First-principles data

When CuLuSi [P6₃/mmc] is calculated with PET-OMAD-S (machine-learned potential), the formation energy per atom is -0.63 eV/atom.

When AlLaO₈Ta₂ [P2/m] is calculated with DFT-LDA (remark: doubtful: it includes the strain energy of another functional's geometry), the formation energy per atom is -3.24 eV/atom.

When Ga2PAs [R-3m] is calculated with GGA-PBEsol, the formation energy per atom is -0.21 eV/atom.

When Ag₂GePbSr [Imm2] is calculated with optB88-vdW (remark: doubtful: it includes the strain energy of another functional's geometry), the formation energy per atom is -0.21 eV/atom.

We ran SevenNet-l3i5+D3(BJ) (machine-learned potential) on Cs₂F₄OSTe [Cm] and found that its formation energy per atom is -1.96 eV/atom.

When Na₂SSe₅Tl₂ [Cm] is calculated with DFT-LDA (remark: doubtful: it includes the strain energy of another functional's geometry), the formation energy per atom is -0.40 eV/atom.

We ran GGA-PBEsol on F₆HfZn [R3̄] (remark: doubtful: two programs disagree under PBEsol) and found that its formation energy per atom is -3.22 eV/atom.

When H₂SeZr [R3m] is calculated with AM05, the formation energy per atom is -0.83 eV/atom.

When AuRuVZn [F4̄3m] is calculated with GGA-PBEsol, the formation energy per atom is 0.01 eV/atom.

We ran MACE-MPA-0 (machine-learned potential) on Al₃CoSc₃Si₂ [P6̄2m] and found that its formation energy per atom is -0.75 eV/atom.

When Be₂PbSe₄Zn [Pm] is calculated with HSE, the formation energy per atom is -0.65 eV/atom.

We ran PET-OMat-S (machine-learned potential) on GaInN₂Sc₄ [P6̄m2] and found that its formation energy per atom is -1.22 eV/atom.

We ran DFT-LDA on Ag₂SrTe₂ [P3̄m1] and found that its formation energy per atom is -0.71 eV/atom.

We ran MACE-MPA-0 (machine-learned potential) on NbRuZn [P6₃/mmc] and found that its formation energy per atom is 0.09 eV/atom.

When Hf₂Sn [I4/mmm] is calculated with r2SCAN+rVV10, the formation energy per atom is -0.37 eV/atom.

When HfZrTiSSe5 [P1] is calculated with r2SCAN+D3(BJ), the formation energy per atom is -1.51 eV/atom.

When Li₅NaPo₂Te [Imm2] is calculated with PET-MAD-S 1.6 (machine-learned potential), the formation energy per atom is -1.05 eV/atom.

We ran rSCAN on Al₃SnSr₂ [R3̄m] (remark: doubtful: it includes the strain energy of another functional's geometry) and found that its formation energy per atom is -0.38 eV/atom.

When CaClCsS [R3m] is calculated with optPBE-vdW, the formation energy per atom is -2.14 eV/atom.

When AlCuF₄ [I4̄] is calculated with RPA@r2SCAN (remark: doubtful: it includes the strain energy of another functional's geometry), the formation energy per atom is -2.74 eV/atom.

We ran DFT-LDA on Al₂KLiSi₂ [P4mm] and found that its formation energy per atom is -0.12 eV/atom.

When As₃B₂Ga₂Sb [R3m] is calculated with r²SCAN, the formation energy per atom is -0.05 eV/atom.

When Ca2CoNiIn4 [Amm2] is calculated with DFT-LDA (remark: doubtful: it includes the strain energy of another functional's geometry), the formation energy per atom is -0.32 eV/atom.

We ran GGA-PBEsol on Ga₂Ge₂Mg [I4/mmm] and found that its formation energy per atom is 0.08 eV/atom.